Formula & System & Theory & Remark & BE(O 1s) relative to E_vac of the surface prior to adsorption (single-line experimental calibration) [eV] & O 1s binding energy shift relative to the substrate peak [eV] \\
\hline
α-cristobalite SiO2(101) with 2.4 OSiMe3 and 2.4 OH per nm² & O atom (in CH2O2; bonded to C, and to Si of the surface; accepting an H bond from O) of reacted HCOOH (turned into C2H5O2 (with CH3 from the slab, on Si)), coverage 0.61 per nm² & HSE06 ΔSCF on r2SCAN+rVV10 geometries & its lab check passed, but had no case like this; one of several forms of this termination; other products may be lower & 536.98 & -0.25 \\